First-principles data

Calculations on the band of the torsion of OH bonded to Hf (one mode per cell) at the reacting site before the step Hf-O-H* + ZrCl4 → Hf-O-ZrCl3* + HCl (earlier: HfCl4 binds at O-H and loses Cl as HCl, then H2O replaces the grafted group's Cl with OH, releasing HCl (three times)) on α-cristobalite SiO2(101) with 4.9 single silanols per nm² (1.6 nm² cell) with rev-vdW-DF2 (remark: such values missed their lab check in r2SCAN+rVV10; less sure, as it couples to atoms that were held) yield a harmonic wavenumber of 419 cm-1. With r2SCAN meta-GGA, we obtain for a pair made of a substitutional B dopant and a substitutional Ge dopant in diamond cubic Si (charge -1, C3v symmetry, local vibrational mode: the 2nd highest of 2) a harmonic wavenumber of 567 cm-1, a harmonic wavenumber (64-site cell, one k-point) of 547 cm-1 and a harmonic wavenumber (¹⁰B in place of ¹¹B at the defect's B) of 590 cm-1. Calculations on the band of the wag of NH2 bonded to Hf and Si (mixed with the twist of NH2 bonded to Hf and Si; the higher in wavenumber of 2 such; one mode per cell) at the reacting site after the step N-HfCl3* + NH3 → N-HfCl2(NH2)* + HCl (earlier: HfCl4 binds at N-H and loses Cl as HCl) on β-Si3N4(0001) with 6.0 NH2/nm² and 6.0 NH/nm² (cell covering 1.5 square nanometres) with rev-vdW-DF2 (remark: such values missed their lab check in r2SCAN+rVV10; the product may have lower forms) yield a harmonic wavenumber of 996 cm-1. Calculations on the band of the O-H stretch of hydrogen-bonded OH bonded to two Hf (4 modes per cell) on aminated monoclinic HfO2(001), with 3.8 bridging NH2 and 3.8 bridging OH per nm² (1.1 nm² cell) with rev-vdW-DF2 (remark: such values missed their lab check in r2SCAN+rVV10) yield a harmonic wavenumber (intensity-weighted mean) of 2888 cm-1. With r2SCAN meta-GGA, we obtain for interstitial N next to interstitial O in 4H-SiC (space group P63mc) (4H polytype, charge +1, Cs symmetry, local vibrational mode: the 5th highest of 5 found about its light atoms, in a phonon gap) (remark: its lab check passed, but had no case like this) a harmonic wavenumber of 655 cm-1, a harmonic wavenumber (¹⁸O in place of ¹⁶O at the defect's O) of 644 cm-1 and a harmonic wavenumber (³⁰Si in place of ²⁸Si at a Si 1.63 Å from the defect's N) of 650 cm-1. With rev-vdW-DF2, we obtain for the band of the bend of NH bonded to three Al (the higher in wavenumber of 2 such; one mode per cell) at the reacting site before the step N-H* + Hf(NEtMe)4 → N-Hf(NEtMe)3* + HNEtMe on AlN(10-10) fully covered with Al–NH2 and N–H groups (one adsorbate per top-layer Al or N) (cell covering 0.9 square nanometres) a harmonic wavenumber of 990 cm-1. With r2SCAN+rVV10, we obtain for the band of the Mo-F stretch of F bonded to Mo (one mode per cell) at the reacting site after the step O-MoF5* + H2O → O-MoF4(OH)* + HF (earlier: MoF6 binds at O-H and loses F as HF) on hydroxyl-covered (0001) face of alpha-Al2O3 with 15.3 bridged OH groups/nm² (cell covering 1.4 square nanometres) (remark: such values missed their lab check in r2SCAN+rVV10; the product may have lower forms) a harmonic wavenumber of 693 cm-1 and a harmonic wavenumber with D in place of H of 690 cm-1. Calculations on the band of the bend of GeH bonded to three Ge (2 modes per cell) at the reacting site after the step Si2H6(g) → Si2H5* + H* (at neighbouring atoms of two dimers in one row (bare Ge and bare Ge)) on bare germanium (001) surface with a 2×1 reconstruction (cell covering 2.6 square nanometres) with rev-vdW-DF2 (remark: the product may have lower forms) yield a harmonic wavenumber (intensity-weighted mean) of 520 cm-1. Calculations on Ga on In's site next to interstitial O in bixbyite In2O3 (space group Ia-3) (charge 0, C1 symmetry, local vibrational mode: the only one, mainly a stretch of O-O) with HSE06 at r2SCAN's lattice (remark: its lab check passed, but had no case like this) yield a harmonic wavenumber of 1003 cm-1. Calculations on C on O's site in monoclinic ZrO2 (space group P21/c) (charge +3, at a 3-fold site of O, C1 symmetry, local vibrational mode: the highest of 2) with r2SCAN meta-GGA (remark: its lab check passed, but had no case like this) yield a harmonic wavenumber of 1031 cm-1, a harmonic wavenumber (¹³C in place of ¹²C at the defect's C) of 1007 cm-1 and a harmonic wavenumber (¹⁸O in place of ¹⁶O at an O 1.38 Å from the defect's C) of 1014 cm-1. Calculations on a loss peak (mostly the Si-H stretch of SiH bonded to two Ge and Si) in the infrared difference spectrum (after less before, reacting groups only, field normal to the surface, 20 cm-1 line width) of the step Si-H* + MoO2Cl2 → Si-MoO2Cl* + HCl on Si0.5Ge0.5(100)-(2×1), with one H on each dimer atom (1.2 nm² cell) with r2SCAN+rVV10 (remark: one random arrangement of the alloy; the product may have lower forms) yield a harmonic wavenumber of 2158 cm-1. With PBEsol at r2SCAN's lattice, we obtain for C substituting for O in monoclinic Ga2O3 (charge -1, at a 3-fold site of O, Cs symmetry, local vibrational mode: the 2nd highest of 2) (remark: its lab check passed, but had no case like this) a harmonic wavenumber of 837 cm-1. Calculations on gaseous SeI3⁻ (singlet, anion of: selenium triiodide) with ωB97X-D3(BJ) yield a harmonic wavenumber (mode 1 of 6 in ascending order) of 51 cm-1, a harmonic wavenumber (mode 2 of 6 in ascending order) of 68 cm-1, a harmonic wavenumber (mode 3 of 6 in ascending order) of 81 cm-1, a harmonic wavenumber (mode 4 of 6 in ascending order) of 126 cm-1, a harmonic wavenumber (mode 5 of 6 in ascending order) of 139 cm-1 and a harmonic wavenumber (mode 6 of 6 in ascending order) of 275 cm-1.